We ran r²SCAN on Zr2Ni2GaSb (space group I-42d) and found that its energy of formation is -0.8 eV per atom. When silicon on the aluminum site (Si(Al)) (site 1 of 3) in Ag₅Al₃ (space group R3m, No. 160) (site fraction 1/12) is calculated with GGA-PBEsol, the substitution energy is 0.3 eV. We ran AM05 on SnSi₅N₈ (space group F4̄3m, No. 216) and found that its hole mass (harmonic mean over directions) is 0.870 m_e and its energy of mixing from Si3N4 and Sn3N4 in the Fd-3m structure is 80.42 meV/atom. When a (100)-oriented surface of ZrTi₂GeO₈ (space group Cmm2, No. 35) (d_slab = 9.7 Å) is calculated with BEEF-vdW, the electron affinity is 6.3 eV. We ran MS-PBEl on nickel on the iron site (Ni(Fe)) in Ta₄FeP (space group P4/mcc, No. 124) (site fraction 1/4) (remark: doubtful: it includes the strain energy of another functional's geometry) and found that its substitution energy is -0.6 eV. We ran GGA-PBEsol on Hf₂WAl₃ (space group R3̄m, No. 166) and found that its bulk modulus is 151 GPa. When a (112̄0)-oriented surface of Y₄InSnC₂ (space group P6̄m2, No. 187) (d_slab = 3.6 Å) is calculated with r²SCAN, the density of states within about 0.2 eV of the Fermi level is 0.415 states/eV per atom. When Sb₄SiSe₇S (space group R3m, No. 160) is calculated with TPSSh, the onset of strong absorption (10 per μm) is 1.993 eV, the reflectance at 589 nm is 38.22 %, the refractive index at 589 nm is 4.143, the extinction coefficient at 589 nm is 0.612, the refractive index at 193 nm is 1.123 and the extinction coefficient at 193 nm is 1.941.